DFT results

| Formula | Symmetry | Case | Method | Result |
|---|---|---|---|---|
| molybdenum pentoxide (Mo2O5) | Cccm | - | r2SCAN+U | ρ_calc 3.24 g cm⁻³; E_compound − E_competing phases 72 meV atom⁻¹ |
| Ca3LaAs3 | R3c | - | r2SCAN+rVV10 | ρ_calc 4.40 g cm⁻³; E_compound − E_competing phases 5 meV atom⁻¹; cohesive energy Ec 4.39 eV/atom |
| ZnMn3Ti2O8 | Imm2 | - | r2SCAN+U | ρ_calc 4.70 g cm⁻³ |
| TiSeF8 | Immm | - | r2SCAN+rVV10 | ρ_calc 3.64 g cm⁻³; E_compound − E_competing phases 235 meV atom⁻¹; cohesive energy Ec 3.98 eV/atom |
| ZrO(NO3)2 | R-3 | - | r2SCAN+rVV10 | ρ_calc 2.77 g cm⁻³; E_compound − E_competing phases 42 meV atom⁻¹; cohesive energy Ec 4.83 eV/atom |
| LaCo2AlO5 | P1 | - | r2SCAN+U | ρ_calc 6.34 g cm⁻³; E_compound − E_competing phases 51 meV atom⁻¹ |
| SrWBS5 | P-1 | - | r2SCAN | ρ_calc 4.07 g cm⁻³; E_compound − E_competing phases 48 meV atom⁻¹; cohesive energy Ec 4.93 eV/atom |
| Ni2CuC2 | P4/mbm | - | r2SCAN | ρ_calc 7.59 g cm⁻³; E_compound − E_competing phases 515 meV atom⁻¹; cohesive energy Ec 5.17 eV/atom; D(EF) 0.42 per eV per atom |
| Cr3SiP2 | Pnma | nonmagnetic calculation | r2SCAN | ρ_calc 5.60 g cm⁻³; cohesive energy Ec 3.93 eV/atom; D(EF) 0.786 per eV per atom |
| Tl5Si2 | P21/c | - | r2SCAN | ρ_calc 9.36 g cm⁻³; E_compound − E_competing phases 46 meV atom⁻¹; cohesive energy Ec 2.78 eV/atom; D(EF) 0.35 per eV per atom |
| TiCrMnC | P4/nmm | - | r2SCAN | ρ_calc 5.76 g cm⁻³; E_compound − E_competing phases 25 meV atom⁻¹; cohesive energy Ec 5.22 eV/atom; D(EF) 0.52 per eV per atom |
| AgMoPO4F2 | I-4 | - | r2SCAN+rVV10 | ρ_calc 4.34 g cm⁻³; E_compound − E_competing phases 40 meV atom⁻¹; cohesive energy Ec 5.00 eV/atom |